Calculated properties

- non-crystalline In-Ga oxide of metal composition In:Ga = 1:2, O atom (neighbours Ga at 1.83 Å (which has 4 O), Ga at 1.89 Å (4 O), Ga at 1.97 Å (5 O); 2.29 Å from the defect) at an O vacancy holding one H (charge +1; as H on metal; the missing O was bonded to 4 Ga; nearest metals Ga at 1.8 Å, Ga at 2.0 Å, Ga at 2.2 Å, Ga at 2.2 Å and Ga at 3.3 Å): HSE06 ΔSCF on r2SCAN geometries (remark: not checked against measurements; a learned potential made the glass; without the cell's charged background, about 0.2 eV higher per unit of positive charge) O 1s XPS binding energy shift vs. the mean over O atoms in the defect-free film 0.56 eV
- a free-standing (010) film of 5 cation layers cut from polar orthorhombic (Pca21) HfO2, polar axis c, bare: PBEsol on r2SCAN+rVV10 geometries (remark: not checked against measurements; it may have no barrier to the lower form; only metastable) surface formation energy (mean of both faces) 2.0 J/m², relative energy with the bulk monoclinic (P21/c) phase set to zero 717.4 meV per cation, absolute electrostatic potential energy difference between the vacuum regions on either side of the slab 0.02 eV
- detachment of acac from SiH3 in SiH3OC(CH3)(CHC(CH3)(O))* on Ir(211), with both fragments remaining adsorbed, acac: acetylacetonate: harmonic transition-state theory on RPBE//rev-vdW-DF2 (remark: a lower, chelated state may have been missed; the path may rise further; the barrier may be far too high, as the path may not begin at the reactant's lowest pose; it probably has a faster way to split; only an estimate, as no saddle converged; a reactant or product has no intact minimum; further bonds break past the saddle) log10 of the forward rate constant in s⁻¹ at 200 °C 9.2, log10 of the forward rate constant in s⁻¹ at 300 °C 9.8, log10 of the forward rate constant in s⁻¹ at 400 °C 10.3
- AuCu3-type LuPd3, r2SCAN structure: LAK + Boltzmann transport with a constant mean free path (remark: not checked against measurements) three-axis average of the transverse orbital MR at a field-mean free path product of 100 T nm 0.28 %, three-axis average of the transverse orbital MR at a field-mean free path product of 1000 T nm 15 %, longitudinal orbital magnetoresistance Δρ/ρ at Bℓ = 100 T nm, averaged over three axes 0.18 %, longitudinal orbital magnetoresistance Δρ/ρ at Bℓ = 1000 T nm, averaged over three axes 9.5 %
- low-density non-crystalline InGaZnO4 (mass density 5.53 g/cm³), Ga atom (bonded to 4 O; 2.61 Å from the defect) at interstitial H (charge -1; as a hydroxyl; nearest metals Zn at 2.4 Å, Ga at 2.4 Å, Ga at 2.5 Å, Ga at 2.6 Å and In at 2.7 Å): r²SCAN (remark: not checked against measurements; a learned potential made the glass; metals trap two of the electrons, and in HSE06 such forms are almost never as stable as charge +1; includes a lasting rearrangement of the glass; without the cell's charged background, about 0.2 eV higher per unit of positive charge; with the core hole its sign may differ) initial-state contribution to the Ga 1s binding energy shift from the average over Ga atoms in the defect-free film 0.49 eV, Ga 1s binding energy shift in the initial-state approximation, relative to the same atom without the defect -0.04 eV
- carbon-bridged OSG (SiCOH) with bridging CH2:O = 1:3 (model Si32C16O48H32), reaction Si-O + HCl → Si-Cl + H-O of one molecule with one Si-O bond, at one 1.63 Å bond picked for a low transition state, with the attacked Si bonded to 2 O and 2 C, and the leaving O to 2 Si at an angle of 134° to the bond: PBE0-D3(BJ) on r2SCAN+rVV10 geometries (remark: the same calculation in r2SCAN+rVV10 missed its lab check on reaction energies; the glass is a bond-switching model; the attacked bond doesn't fully break) product-state energy with the free molecule plus empty glass as the zero of energy (negative = more stable) 0.59 eV
- first transition state in the aqueous cleavage of the Si-Si bond of SiH2-SiH2 in the ring SiH2(SiH2)3 (a cluster model of amorphous silicon) by HF2⁻, 3 further explicit waters, etchant at 1 mol/L, associative path; at this point: Si-F forms: ωB97M-V/SMD//B3LYP-D4 bond order (Wiberg) of the Si–Si linkage to the departing fragment 0.97, IAO partial charge of the central Si 0.39 e, partial charge on the leaving silicon from intrinsic atomic orbital analysis 0.18 e, WBI of the forming Si–F bond 0.16
- OH-terminated amorphous SiO2 (4.1 OH nm⁻²), MoOCl4 adsorbed on a full inhibitor layer of (dimethylamino)trimethylsilane (bound by SiMe3(NMe2) + H* → SiC3H9* + C2H7N; 2.8 per nm²), less one molecule per cell,, 1.45 nm² cell, gas at 10 Pa: transition-state theory on rev-vdW-DF2//r2SCAN+rVV10 (remark: not checked against measurements; one patch of a glass that a learned potential made; the slab has a lower form; with estimated vibrations) log10 θ_mol,eq (fractional, non-reactive) at 400 °C -9.5
- LaPdTl (P-62m), r2SCAN structure: LAK Sharvin conductance per unit area through the (0001) plane 0.489 ×10¹⁵ S/m², Sharvin conductance per unit area through the (10-10) plane 0.299 ×10¹⁵ S/m², Sharvin conductance per unit area through the (11-20) plane 0.293 ×10¹⁵ S/m², Sharvin conductance per unit area through the (10-11) plane 0.478 ×10¹⁵ S/m²
- amorphous phase of In-Ga-Zn-O with 4:1:1 cation stoichiometry, Zn atom (bonded to 4 O; to 5 O without the defect; 1.90 Å from the defect) at an O vacancy (charge 0; the missing O was bonded to 3 In and 1 Zn; nearest metals Zn at 1.9 Å, In at 2.0 Å, In at 2.1 Å, In at 2.3 Å and In at 3.7 Å): r²SCAN (remark: not checked against measurements; a learned potential made the glass; it may ionize in a larger cell; with the core hole its sign may differ) initial-state contribution to the Zn 1s binding energy shift from the average over Zn atoms in the defect-free film 0.84 eV, Zn 1s binding energy shift in the initial-state approximation, relative to the same atom without the defect 0.33 eV
- amorphous phase of In-Ga-Zn-O with 1:1:2 cation stoichiometry, O atom (of a hydroxyl; neighbours Ga at 1.94 Å (which has 4 O), Zn at 2.05 Å (4 O), Zn at 2.21 Å (5 O); H at 0.998 Å; 1.0 Å from the defect) at interstitial H (charge +1; as a hydroxyl; nearest metals Ga at 2.4 Å, Zn at 2.5 Å, Zn at 2.6 Å, Zn at 2.8 Å and Ga at 2.9 Å): LAK with a full core hole on r2SCAN geometries (remark: such values missed their lab check; a learned potential made the glass) O K-edge NEXAFS onset shift referenced to the same atom without the defect 2.19 eV, O K-edge XAS centroid shift vs. the same atom in the defect-free structure 1.06 eV
- adsorption structure of H2Se on bare, non-hydroxylated α-Al2O3(0001), coverage 0.73 per nm², intact: HSE06-D3//r2SCAN+rVV10 (remark: not checked against measurements; at best metastable, as a reacted form is lower in r2SCAN+rVV10) E_slab+ads − E_slab − E_ads,free -1.07 eV